Relaxed structures from a DFT study of the Pd vacancy on Si-terminated MnP-type PdSi(100)

They can include metastable forms and reference structures, such as a clean host or a free molecule. Learned potentials proposed many of the starting structures, and made any amorphous part.

A slab (Pd63Si56), relaxed in r2SCAN with the first 56 atoms held:
119
Lattice="13.8002 0 0 6.9001 12.2611 0 0 0 24" pbc="T T F"
Pd 4.313 1.894 6.533
Pd 7.763 1.894 6.533
Pd 11.213 1.894 6.533
Pd 14.663 1.894 6.533
Pd 2.587 4.237 6.5
Pd 6.038 4.237 6.5
Pd 9.488 4.237 6.5
Pd 12.938 4.237 6.5
Pd 7.763 8.024 6.533
Pd 11.213 8.024 6.533
Pd 14.663 8.024 6.533
Pd 18.113 8.024 6.533
Pd 6.038 10.367 6.5
Pd 9.488 10.367 6.5
Pd 12.938 10.367 6.5
Pd 16.388 10.367 6.5
Si 4.313 5.688 7.499
Si 7.763 5.688 7.499
Si 11.213 5.688 7.499
Si 14.663 5.688 7.499
Si 7.763 11.818 7.499
Si 11.213 11.818 7.499
Si 14.663 11.818 7.499
Si 18.113 11.818 7.499
Si 2.587 2.622 8.326
Si 6.038 2.622 8.326
Si 9.488 2.622 8.326
Si 12.938 2.622 8.326
Si 6.038 8.753 8.326
Si 9.488 8.753 8.326
Si 12.938 8.753 8.326
Si 16.388 8.753 8.326
Pd 0.863 1.171 9.325
Pd 4.313 1.171 9.325
Pd 7.763 1.171 9.325
Pd 11.213 1.171 9.325
Pd 6.038 4.959 9.292
Pd 9.488 4.959 9.292
Pd 12.938 4.959 9.292
Pd 16.388 4.959 9.292
Pd 4.313 7.302 9.325
Pd 7.763 7.302 9.325
Pd 11.213 7.302 9.325
Pd 14.663 7.302 9.325
Pd 9.488 11.09 9.292
Pd 12.938 11.09 9.292
Pd 16.388 11.09 9.292
Pd 19.838 11.09 9.292
Si 4.313 3.508 10.29
Si 7.763 3.508 10.29
Si 11.213 3.508 10.29
Si 14.663 3.508 10.29
Si 7.763 9.639 10.29
Si 11.213 9.639 10.29
Si 14.663 9.639 10.29
Si 18.113 9.639 10.29
Si 2.587 0.403 11.171
Si 6.037 0.41 11.166
Si 9.488 0.403 11.171
Si 12.938 0.417 11.165
Si 6.038 6.513 11.204
Si 12.937 6.543 11.171
Si 9.459 6.554 11.183
Si 16.417 6.555 11.183
Pd 2.577 4.223 12.008
Pd 9.498 4.222 12.008
Pd 4.317 1.892 12.083
Pd 7.758 1.891 12.083
Pd 11.209 1.882 12.082
Pd 14.666 1.882 12.082
Pd 12.937 4.209 12.114
Pd 7.735 8.011 12.091
Pd 11.214 8.011 12.087
Pd 14.662 8.011 12.087
Pd 18.142 8.011 12.091
Pd 9.48 10.349 12.079
Pd 16.396 10.349 12.08
Pd 6.038 10.361 12.093
Pd 12.937 10.353 12.085
Pd 6.038 4.218 12.231
Si 4.301 5.619 13.249
Si 7.775 5.618 13.25
Si 11.215 5.688 13.168
Si 14.66 5.688 13.168
Si 7.751 11.837 13.172
Si 11.211 11.829 13.171
Si 14.663 11.828 13.172
Si 18.125 11.836 13.172
Si 6.038 2.465 13.937
Si 2.63 2.694 13.865
Si 9.445 2.692 13.865
Si 12.938 2.506 13.984
Si 6.039 8.713 13.999
Si 12.936 8.734 14.001
Si 9.485 8.78 13.985
Si 16.389 8.778 13.985
Pd 9.577 4.963 14.828
Pd 16.297 4.965 14.827
Pd 0.987 1.276 14.891
Pd 4.242 1.258 14.886
Pd 7.833 1.256 14.887
Pd 11.088 1.275 14.891
Pd 12.937 4.93 14.906
Pd 4.251 7.401 14.864
Pd 7.826 7.4 14.865
Pd 11.182 7.421 14.886
Pd 14.691 7.422 14.886
Pd 9.462 11.08 14.892
Pd 12.935 11.081 14.881
Pd 16.414 11.08 14.891
Pd 19.839 11.066 14.901
Si 11.262 3.544 15.842
Si 14.614 3.545 15.843
Si 7.76 9.633 15.813
Si 18.117 9.634 15.809
Si 11.213 9.669 15.802
Si 14.659 9.672 15.799
Si 2.905 2.684 16.329
Si 9.17 2.683 16.329

A slab (Pd63Si56), relaxed in r2SCAN with the first 56 atoms held:
119
Lattice="13.8002 0 0 6.9001 12.2611 0 0 0 24" pbc="T T F"
Pd 4.313 1.894 6.533
Pd 7.763 1.894 6.533
Pd 11.213 1.894 6.533
Pd 14.663 1.894 6.533
Pd 2.587 4.237 6.5
Pd 6.038 4.237 6.5
Pd 9.488 4.237 6.5
Pd 12.938 4.237 6.5
Pd 7.763 8.024 6.533
Pd 11.213 8.024 6.533
Pd 14.663 8.024 6.533
Pd 18.113 8.024 6.533
Pd 6.038 10.367 6.5
Pd 9.488 10.367 6.5
Pd 12.938 10.367 6.5
Pd 16.388 10.367 6.5
Si 4.313 5.688 7.499
Si 7.763 5.688 7.499
Si 11.213 5.688 7.499
Si 14.663 5.688 7.499
Si 7.763 11.818 7.499
Si 11.213 11.818 7.499
Si 14.663 11.818 7.499
Si 18.113 11.818 7.499
Si 2.587 2.622 8.326
Si 6.038 2.622 8.326
Si 9.488 2.622 8.326
Si 12.938 2.622 8.326
Si 6.038 8.753 8.326
Si 9.488 8.753 8.326
Si 12.938 8.753 8.326
Si 16.388 8.753 8.326
Pd 0.863 1.171 9.325
Pd 4.313 1.171 9.325
Pd 7.763 1.171 9.325
Pd 11.213 1.171 9.325
Pd 6.038 4.959 9.292
Pd 9.488 4.959 9.292
Pd 12.938 4.959 9.292
Pd 16.388 4.959 9.292
Pd 4.313 7.302 9.325
Pd 7.763 7.302 9.325
Pd 11.213 7.302 9.325
Pd 14.663 7.302 9.325
Pd 9.488 11.09 9.292
Pd 12.938 11.09 9.292
Pd 16.388 11.09 9.292
Pd 19.838 11.09 9.292
Si 4.313 3.508 10.29
Si 7.763 3.508 10.29
Si 11.213 3.508 10.29
Si 14.663 3.508 10.29
Si 7.763 9.639 10.29
Si 11.213 9.639 10.29
Si 14.663 9.639 10.29
Si 18.113 9.639 10.29
Si 16.413 6.546 11.14
Si 9.458 6.557 11.136
Si 12.925 6.564 11.133
Si 2.585 0.428 11.189
Si 6.045 0.434 11.163
Si 9.493 0.4 11.181
Si 12.942 0.42 11.186
Si 6.028 6.54 11.177
Pd 9.484 4.178 12.027
Pd 12.955 10.346 12.025
Pd 4.322 1.897 12.09
Pd 7.768 1.878 12.103
Pd 11.207 1.875 12.089
Pd 14.658 1.908 12.084
Pd 2.627 4.187 12.051
Pd 6.048 4.21 12.102
Pd 12.874 4.251 12.15
Pd 7.74 8.024 12.09
Pd 11.191 8.024 12.084
Pd 14.677 7.99 12.104
Pd 18.1 7.979 12.123
Pd 16.39 10.329 12.095
Pd 6.012 10.353 12.094
Pd 9.48 10.364 12.098
Si 14.69 5.658 13.004
Si 7.829 5.729 13.075
Si 11.069 5.713 13.073
Si 14.665 11.815 13.147
Si 4.332 5.604 13.194
Si 7.77 11.821 13.205
Si 11.255 11.837 13.15
Si 18.061 11.826 13.197
Si 12.93 8.809 13.908
Si 2.64 2.649 14.031
Si 9.547 2.615 13.992
Si 13.032 2.631 14.037
Si 16.281 8.615 14.048
Si 6.017 8.728 13.994
Si 9.601 8.718 14.033
Si 6.02 2.655 14.053
Pd 0.952 1.216 14.846
Pd 4.322 1.209 14.831
Pd 9.421 4.946 14.832
Pd 16.227 4.929 14.767
Si 12.841 5.129 14.764
Pd 7.781 1.238 14.878
Pd 11.302 1.293 14.902
Pd 6.378 4.965 14.901
Pd 14.407 7.208 14.859
Pd 4.325 7.295 14.904
Pd 11.372 7.3 14.859
Pd 7.801 7.453 14.868
Pd 9.611 11.044 14.898
Pd 16.287 10.961 14.907
Pd 19.77 11.047 14.884
Pd 12.995 11.054 14.875
Si 7.804 9.721 15.709
Si 18.046 9.58 15.774
Si 7.883 3.395 15.878
Si 11.243 3.548 15.875
Si 14.572 9.484 15.86
Si 11.315 9.575 15.854
Si 4.365 5.119 16.012

A slab (Pd63Si56), relaxed in r2SCAN with the first 56 atoms held:
119
Lattice="13.8002 0 0 6.9001 12.2611 0 0 0 24" pbc="T T F"
Pd 4.313 1.894 6.533
Pd 7.763 1.894 6.533
Pd 11.213 1.894 6.533
Pd 14.663 1.894 6.533
Pd 2.587 4.237 6.5
Pd 6.038 4.237 6.5
Pd 9.488 4.237 6.5
Pd 12.938 4.237 6.5
Pd 7.763 8.024 6.533
Pd 11.213 8.024 6.533
Pd 14.663 8.024 6.533
Pd 18.113 8.024 6.533
Pd 6.038 10.367 6.5
Pd 9.488 10.367 6.5
Pd 12.938 10.367 6.5
Pd 16.388 10.367 6.5
Si 4.313 5.688 7.499
Si 7.763 5.688 7.499
Si 11.213 5.688 7.499
Si 14.663 5.688 7.499
Si 7.763 11.818 7.499
Si 11.213 11.818 7.499
Si 14.663 11.818 7.499
Si 18.113 11.818 7.499
Si 2.587 2.622 8.326
Si 6.038 2.622 8.326
Si 9.488 2.622 8.326
Si 12.938 2.622 8.326
Si 6.038 8.753 8.326
Si 9.488 8.753 8.326
Si 12.938 8.753 8.326
Si 16.388 8.753 8.326
Pd 0.863 1.171 9.325
Pd 4.313 1.171 9.325
Pd 7.763 1.171 9.325
Pd 11.213 1.171 9.325
Pd 6.038 4.959 9.292
Pd 9.488 4.959 9.292
Pd 12.938 4.959 9.292
Pd 16.388 4.959 9.292
Pd 4.313 7.302 9.325
Pd 7.763 7.302 9.325
Pd 11.213 7.302 9.325
Pd 14.663 7.302 9.325
Pd 9.488 11.09 9.292
Pd 12.938 11.09 9.292
Pd 16.388 11.09 9.292
Pd 19.838 11.09 9.292
Si 4.313 3.508 10.29
Si 7.763 3.508 10.29
Si 11.213 3.508 10.29
Si 14.663 3.508 10.29
Si 7.763 9.639 10.29
Si 11.213 9.639 10.29
Si 14.663 9.639 10.29
Si 18.113 9.639 10.29
Si 2.609 0.422 11.19
Si 6.016 0.423 11.19
Si 9.484 0.405 11.164
Si 12.941 0.405 11.164
Si 9.493 6.531 11.171
Si 12.932 6.531 11.171
Si 6.035 6.555 11.161
Si 16.39 6.555 11.16
Pd 7.776 1.891 12.083
Pd 11.213 1.86 12.082
Pd 14.649 1.891 12.083
Pd 2.595 4.224 12.065
Pd 6.03 4.224 12.065
Pd 9.551 4.19 12.072
Pd 12.874 4.19 12.072
Pd 7.766 8.018 12.084
Pd 11.213 7.984 12.101
Pd 14.66 8.018 12.084
Pd 18.113 8.012 12.103
Pd 6.057 10.339 12.076
Pd 9.527 10.34 12.073
Pd 12.898 10.34 12.073
Pd 16.368 10.339 12.076
Pd 4.312 1.931 12.252
Si 7.823 5.715 13.07
Si 14.602 5.715 13.07
Si 18.113 11.824 13.124
Si 11.213 5.631 13.247
Si 4.313 5.651 13.153
Si 7.797 11.777 13.157
Si 14.628 11.777 13.157
Si 11.213 11.946 13.218
Si 2.598 2.611 13.955
Si 6.027 2.611 13.956
Si 9.461 2.578 13.987
Si 12.964 2.579 13.987
Si 6.026 8.74 13.984
Si 9.516 8.728 13.982
Si 12.909 8.728 13.982
Si 16.399 8.74 13.984
Pd 0.887 1.183 14.855
Pd 7.738 1.183 14.855
Pd 11.213 1.278 14.875
Pd 6.314 4.914 14.854
Pd 9.349 4.911 14.869
Pd 13.077 4.911 14.87
Pd 16.111 4.914 14.854
Pd 4.312 7.307 14.889
Pd 11.213 7.342 14.899
Pd 7.775 7.431 14.871
Pd 14.649 7.431 14.87
Pd 9.584 11.042 14.856
Pd 12.842 11.042 14.856
Pd 16.452 11.067 14.867
Pd 19.773 11.067 14.867
Si 11.213 3.599 15.697
Si 7.775 9.713 15.739
Si 14.651 9.713 15.739
Si 11.213 9.559 15.841
Si 18.113 9.58 15.812
Si 7.778 3.342 15.882
Si 14.647 3.342 15.883
Si 4.312 5.147 15.972

A slab (Pd63Si56), relaxed in r2SCAN with the first 56 atoms held:
119
Lattice="13.8002 0 0 6.9001 12.2611 0 0 0 24" pbc="T T F"
Pd 4.313 1.894 6.533
Pd 7.763 1.894 6.533
Pd 11.213 1.894 6.533
Pd 14.663 1.894 6.533
Pd 2.587 4.237 6.5
Pd 6.038 4.237 6.5
Pd 9.488 4.237 6.5
Pd 12.938 4.237 6.5
Pd 7.763 8.024 6.533
Pd 11.213 8.024 6.533
Pd 14.663 8.024 6.533
Pd 18.113 8.024 6.533
Pd 6.038 10.367 6.5
Pd 9.488 10.367 6.5
Pd 12.938 10.367 6.5
Pd 16.388 10.367 6.5
Si 4.313 5.688 7.499
Si 7.763 5.688 7.499
Si 11.213 5.688 7.499
Si 14.663 5.688 7.499
Si 7.763 11.818 7.499
Si 11.213 11.818 7.499
Si 14.663 11.818 7.499
Si 18.113 11.818 7.499
Si 2.587 2.622 8.326
Si 6.038 2.622 8.326
Si 9.488 2.622 8.326
Si 12.938 2.622 8.326
Si 6.038 8.753 8.326
Si 9.488 8.753 8.326
Si 12.938 8.753 8.326
Si 16.388 8.753 8.326
Pd 0.863 1.171 9.325
Pd 4.313 1.171 9.325
Pd 7.763 1.171 9.325
Pd 11.213 1.171 9.325
Pd 6.038 4.959 9.292
Pd 9.488 4.959 9.292
Pd 12.938 4.959 9.292
Pd 16.388 4.959 9.292
Pd 4.313 7.302 9.325
Pd 7.763 7.302 9.325
Pd 11.213 7.302 9.325
Pd 14.663 7.302 9.325
Pd 9.488 11.09 9.292
Pd 12.938 11.09 9.292
Pd 16.388 11.09 9.292
Pd 19.838 11.09 9.292
Si 4.313 3.508 10.29
Si 7.763 3.508 10.29
Si 11.213 3.508 10.29
Si 14.663 3.508 10.29
Si 7.763 9.639 10.29
Si 11.213 9.639 10.29
Si 14.663 9.639 10.29
Si 18.113 9.639 10.29
Si 12.934 6.576 11.141
Si 2.59 0.417 11.165
Si 6.038 0.392 11.186
Si 9.48 0.442 11.159
Si 12.922 0.411 11.181
Si 9.495 6.525 11.191
Si 16.377 6.535 11.17
Si 6.045 6.553 11.159
Pd 16.391 10.379 12.048
Pd 4.312 1.888 12.084
Pd 7.748 1.875 12.095
Pd 11.191 1.89 12.088
Pd 14.662 1.887 12.083
Pd 6.055 4.209 12.07
Pd 9.419 4.191 12.1
Pd 12.906 4.267 12.056
Pd 7.755 7.993 12.1
Pd 11.22 8.012 12.088
Pd 14.668 8.011 12.109
Pd 18.127 8.039 12.084
Pd 12.969 10.317 12.1
Pd 6.058 10.354 12.094
Pd 9.485 10.351 12.077
Pd 2.594 4.208 12.155
Si 4.319 5.733 12.999
Si 11.182 5.666 13.123
Si 14.622 5.663 13.102
Si 7.744 5.65 13.232
Si 7.766 11.845 13.168
Si 11.274 11.758 13.166
Si 18.116 11.824 13.193
Si 14.652 11.856 13.151
Si 12.945 2.764 13.893
Si 16.375 8.858 13.925
Si 2.675 2.4 13.964
Si 5.888 2.685 13.998
Si 6.055 8.747 14.03
Si 9.487 8.735 13.964
Si 9.498 2.543 14.073
Si 13.094 8.592 14.084
Pd 5.826 4.988 14.822
Pd 4.413 1.088 14.861
Pd 0.772 1.272 14.883
Pd 7.622 1.333 14.879
Pd 11.347 1.255 14.89
Pd 15.074 4.078 14.9
Pd 9.556 4.963 14.851
Pd 14.985 7.22 14.888
Pd 4.212 7.448 14.852
Pd 7.815 7.379 14.904
Pd 11.172 7.39 14.851
Pd 9.49 11.039 14.864
Pd 13.094 10.981 14.905
Pd 16.31 11.103 14.89
Pd 19.867 11.088 14.906
Si 3.228 5.322 15.293
Si 7.664 3.667 15.629
Si 11.292 3.63 15.7
Si 11.287 9.659 15.731
Si 7.765 9.634 15.804
Si 18.094 9.7 15.783
Si 14.756 9.497 15.9
Si 13.326 2.822 16.317

A slab (Pd63Si56), relaxed in r2SCAN with the first 56 atoms held:
119
Lattice="13.8002 0 0 6.9001 12.2611 0 0 0 24" pbc="T T F"
Pd 4.313 1.894 6.533
Pd 7.763 1.894 6.533
Pd 11.213 1.894 6.533
Pd 14.663 1.894 6.533
Pd 2.587 4.237 6.5
Pd 6.038 4.237 6.5
Pd 9.488 4.237 6.5
Pd 12.938 4.237 6.5
Pd 7.763 8.024 6.533
Pd 11.213 8.024 6.533
Pd 14.663 8.024 6.533
Pd 18.113 8.024 6.533
Pd 6.038 10.367 6.5
Pd 9.488 10.367 6.5
Pd 12.938 10.367 6.5
Pd 16.388 10.367 6.5
Si 4.313 5.688 7.499
Si 7.763 5.688 7.499
Si 11.213 5.688 7.499
Si 14.663 5.688 7.499
Si 7.763 11.818 7.499
Si 11.213 11.818 7.499
Si 14.663 11.818 7.499
Si 18.113 11.818 7.499
Si 2.587 2.622 8.326
Si 6.038 2.622 8.326
Si 9.488 2.622 8.326
Si 12.938 2.622 8.326
Si 6.038 8.753 8.326
Si 9.488 8.753 8.326
Si 12.938 8.753 8.326
Si 16.388 8.753 8.326
Pd 0.863 1.171 9.325
Pd 4.313 1.171 9.325
Pd 7.763 1.171 9.325
Pd 11.213 1.171 9.325
Pd 6.038 4.959 9.292
Pd 9.488 4.959 9.292
Pd 12.938 4.959 9.292
Pd 16.388 4.959 9.292
Pd 4.313 7.302 9.325
Pd 7.763 7.302 9.325
Pd 11.213 7.302 9.325
Pd 14.663 7.302 9.325
Pd 9.488 11.09 9.292
Pd 12.938 11.09 9.292
Pd 16.388 11.09 9.292
Pd 19.838 11.09 9.292
Si 4.313 3.508 10.29
Si 7.763 3.508 10.29
Si 11.213 3.508 10.29
Si 14.663 3.508 10.29
Si 7.763 9.639 10.29
Si 11.213 9.639 10.29
Si 14.663 9.639 10.29
Si 18.113 9.639 10.29
Si 2.593 0.428 11.169
Si 6.032 0.399 11.173
Si 9.493 0.399 11.173
Si 12.932 0.428 11.17
Si 6.047 6.533 11.171
Si 9.478 6.533 11.171
Si 12.941 6.54 11.176
Si 16.385 6.54 11.176
Pd 4.35 1.871 12.066
Pd 7.763 1.859 12.075
Pd 11.175 1.871 12.066
Pd 14.663 1.897 12.108
Pd 2.554 4.211 12.116
Pd 6.072 4.191 12.084
Pd 9.453 4.191 12.084
Pd 12.971 4.211 12.116
Pd 7.762 8 12.094
Pd 11.205 8.022 12.08
Pd 14.663 8.01 12.098
Pd 18.12 8.022 12.08
Pd 6.055 10.349 12.062
Pd 9.47 10.349 12.062
Pd 12.912 10.335 12.09
Pd 16.413 10.335 12.09
Si 4.36 5.734 13.057
Si 11.165 5.734 13.057
Si 14.663 11.828 13.114
Si 7.763 5.638 13.223
Si 14.663 5.667 13.209
Si 11.178 11.798 13.189
Si 18.147 11.798 13.189
Si 7.763 11.954 13.165
Si 5.962 2.538 13.982
Si 9.563 2.538 13.982
Si 12.944 8.739 14.01
Si 16.381 8.739 14.01
Si 6.099 8.772 13.975
Si 9.426 8.772 13.975
Si 2.181 2.602 14.153
Si 13.345 2.602 14.153
Pd 4.098 1.276 14.823
Pd 11.427 1.276 14.823
Pd 9.34 11.09 14.841
Pd 19.986 11.09 14.841
Pd 7.762 1.301 14.861
Pd 5.905 4.929 14.854
Pd 9.619 4.929 14.854
Pd 2.88 5.068 14.856
Pd 12.645 5.068 14.855
Pd 7.763 7.345 14.893
Pd 14.663 7.348 14.894
Pd 4.369 7.481 14.873
Pd 11.157 7.48 14.873
Pd 13.007 11.101 14.858
Pd 16.318 11.101 14.858
Si 7.762 3.62 15.648
Si 14.663 4.272 15.676
Si 11.169 9.779 15.713
Si 18.157 9.779 15.713
Si 4.292 3.412 15.796
Si 11.233 3.412 15.796
Si 14.663 9.607 15.821
Si 7.763 9.561 15.866

A slab (Pd63Si56), relaxed in r2SCAN with the first 56 atoms held:
119
Lattice="13.8002 0 0 6.9001 12.2611 0 0 0 24" pbc="T T F"
Pd 4.313 1.894 6.533
Pd 7.763 1.894 6.533
Pd 11.213 1.894 6.533
Pd 14.663 1.894 6.533
Pd 2.587 4.237 6.5
Pd 6.038 4.237 6.5
Pd 9.488 4.237 6.5
Pd 12.938 4.237 6.5
Pd 7.763 8.024 6.533
Pd 11.213 8.024 6.533
Pd 14.663 8.024 6.533
Pd 18.113 8.024 6.533
Pd 6.038 10.367 6.5
Pd 9.488 10.367 6.5
Pd 12.938 10.367 6.5
Pd 16.388 10.367 6.5
Si 4.313 5.688 7.499
Si 7.763 5.688 7.499
Si 11.213 5.688 7.499
Si 14.663 5.688 7.499
Si 7.763 11.818 7.499
Si 11.213 11.818 7.499
Si 14.663 11.818 7.499
Si 18.113 11.818 7.499
Si 2.587 2.622 8.326
Si 6.038 2.622 8.326
Si 9.488 2.622 8.326
Si 12.938 2.622 8.326
Si 6.038 8.753 8.326
Si 9.488 8.753 8.326
Si 12.938 8.753 8.326
Si 16.388 8.753 8.326
Pd 0.863 1.171 9.325
Pd 4.313 1.171 9.325
Pd 7.763 1.171 9.325
Pd 11.213 1.171 9.325
Pd 6.038 4.959 9.292
Pd 9.488 4.959 9.292
Pd 12.938 4.959 9.292
Pd 16.388 4.959 9.292
Pd 4.313 7.302 9.325
Pd 7.763 7.302 9.325
Pd 11.213 7.302 9.325
Pd 14.663 7.302 9.325
Pd 9.488 11.09 9.292
Pd 12.938 11.09 9.292
Pd 16.388 11.09 9.292
Pd 19.838 11.09 9.292
Si 4.313 3.508 10.29
Si 7.763 3.508 10.29
Si 11.213 3.508 10.29
Si 14.663 3.508 10.29
Si 7.763 9.639 10.29
Si 11.213 9.639 10.29
Si 14.663 9.639 10.29
Si 18.113 9.639 10.29
Si 2.585 0.418 11.172
Si 6.034 0.414 11.178
Si 9.468 0.407 11.177
Si 12.957 0.414 11.166
Si 6.035 6.541 11.164
Si 9.494 6.529 11.164
Si 12.922 6.548 11.16
Si 16.398 6.557 11.16
Pd 4.308 1.917 12.086
Pd 7.749 1.888 12.105
Pd 11.215 1.867 12.079
Pd 14.669 1.885 12.102
Pd 2.581 4.231 12.082
Pd 6.018 4.219 12.102
Pd 9.537 4.189 12.074
Pd 12.901 4.197 12.058
Pd 7.763 8.002 12.074
Pd 11.175 7.996 12.067
Pd 14.667 8.011 12.114
Pd 18.147 8.006 12.083
Pd 6.074 10.336 12.073
Pd 9.469 10.334 12.077
Pd 12.979 10.334 12.107
Pd 16.345 10.334 12.107
Si 4.292 5.663 13.143
Si 7.818 5.714 13.065
Si 14.576 5.795 13.107
Si 18.14 11.843 13.063
Si 11.197 11.856 13.069
Si 11.22 5.654 13.208
Si 7.774 11.787 13.207
Si 14.662 11.796 13.214
Si 9.444 2.592 13.998
Si 13.003 2.6 13.988
Si 2.631 2.716 14.047
Si 5.995 8.702 13.966
Si 9.568 8.688 13.972
Si 5.967 2.671 14.065
Si 13.323 8.663 14.13
Si 16.047 8.687 14.11
Pd 4.266 1.228 14.806
Pd 13.052 4.933 14.832
Pd 16.067 5.015 14.849
Pd 4.166 7.353 14.844
Pd 11.4 7.391 14.826
Pd 0.944 1.224 14.882
Pd 7.704 1.218 14.891
Pd 11.234 1.324 14.862
Pd 6.314 4.988 14.877
Pd 9.372 4.959 14.856
Pd 7.786 7.452 14.855
Pd 9.607 11.044 14.86
Pd 12.724 11.123 14.855
Pd 19.718 11.066 14.851
Pd 16.64 11.161 14.861
Si 11.213 3.619 15.689
Si 7.761 9.744 15.67
Si 14.692 10.15 15.678
Si 11.226 9.538 15.791
Si 18.113 9.54 15.79
Si 7.806 3.412 15.893
Si 14.623 3.408 15.883
Si 4.284 5.185 15.941

A slab (Pd63Si56), relaxed in r2SCAN with the first 56 atoms held:
119
Lattice="13.8002 0 0 6.9001 12.2611 0 0 0 24" pbc="T T F"
Pd 4.313 1.894 6.533
Pd 7.763 1.894 6.533
Pd 11.213 1.894 6.533
Pd 14.663 1.894 6.533
Pd 2.587 4.237 6.5
Pd 6.038 4.237 6.5
Pd 9.488 4.237 6.5
Pd 12.938 4.237 6.5
Pd 7.763 8.024 6.533
Pd 11.213 8.024 6.533
Pd 14.663 8.024 6.533
Pd 18.113 8.024 6.533
Pd 6.038 10.367 6.5
Pd 9.488 10.367 6.5
Pd 12.938 10.367 6.5
Pd 16.388 10.367 6.5
Si 4.313 5.688 7.499
Si 7.763 5.688 7.499
Si 11.213 5.688 7.499
Si 14.663 5.688 7.499
Si 7.763 11.818 7.499
Si 11.213 11.818 7.499
Si 14.663 11.818 7.499
Si 18.113 11.818 7.499
Si 2.587 2.622 8.326
Si 6.038 2.622 8.326
Si 9.488 2.622 8.326
Si 12.938 2.622 8.326
Si 6.038 8.753 8.326
Si 9.488 8.753 8.326
Si 12.938 8.753 8.326
Si 16.388 8.753 8.326
Pd 0.863 1.171 9.325
Pd 4.313 1.171 9.325
Pd 7.763 1.171 9.325
Pd 11.213 1.171 9.325
Pd 6.038 4.959 9.292
Pd 9.488 4.959 9.292
Pd 12.938 4.959 9.292
Pd 16.388 4.959 9.292
Pd 4.313 7.302 9.325
Pd 7.763 7.302 9.325
Pd 11.213 7.302 9.325
Pd 14.663 7.302 9.325
Pd 9.488 11.09 9.292
Pd 12.938 11.09 9.292
Pd 16.388 11.09 9.292
Pd 19.838 11.09 9.292
Si 4.313 3.508 10.29
Si 7.763 3.508 10.29
Si 11.213 3.508 10.29
Si 14.663 3.508 10.29
Si 7.763 9.639 10.29
Si 11.213 9.639 10.29
Si 14.663 9.639 10.29
Si 18.113 9.639 10.29
Si 6.058 0.41 11.147
Si 2.526 0.448 11.165
Si 9.495 0.403 11.177
Si 12.917 0.402 11.166
Si 9.493 6.537 11.173
Si 12.921 6.542 11.172
Si 6.057 6.56 11.158
Si 16.411 6.55 11.158
Pd 14.575 1.89 12.03
Pd 6.031 4.2 12.04
Pd 4.294 1.857 12.109
Pd 7.781 1.869 12.094
Pd 11.212 1.864 12.086
Pd 9.538 4.202 12.097
Pd 12.852 4.211 12.064
Pd 2.587 4.259 12.141
Pd 7.776 8.03 12.086
Pd 11.206 8.009 12.103
Pd 14.685 7.994 12.081
Pd 18.134 8.026 12.111
Pd 12.985 10.328 12.069
Pd 16.377 10.335 12.082
Pd 6.08 10.358 12.106
Pd 9.444 10.378 12.077
Si 11.239 11.826 13.018
Si 4.365 5.689 13.064
Si 7.8 5.743 13.079
Si 14.63 5.689 13.086
Si 18.112 11.846 13.128
Si 14.681 11.78 13.224
Si 11.216 5.628 13.281
Si 7.756 11.869 13.274
Si 5.92 2.544 13.808
Si 9.427 2.608 14.044
Si 13.089 2.597 14
Si 6.024 8.738 14.023
Si 16.399 8.748 14.002
Si 9.564 8.809 14.001
Si 12.896 8.753 14.005
Si 15.668 3.902 14.563
Si 3.756 1.335 14.698
Pd 1.315 1.505 14.707
Pd 13.109 4.92 14.806
Pd 6.246 5.112 14.793
Pd 14.632 7.429 14.85
Pd 7.65 1.258 14.864
Pd 11.253 1.349 14.863
Pd 9.306 4.943 14.88
Pd 4.271 7.282 14.911
Pd 11.209 7.352 14.916
Pd 7.838 7.502 14.88
Pd 12.805 11.085 14.858
Pd 16.506 11.085 14.883
Pd 19.721 11.081 14.879
Pd 9.708 11.203 14.852
Si 3.87 4.881 15.467
Si 11.227 3.681 15.613
Si 7.836 9.814 15.702
Si 14.652 9.756 15.739
Si 7.629 3.462 15.86
Si 18.103 9.517 15.85
Si 11.219 9.566 15.906
Pd 5.192 2.853 15.952
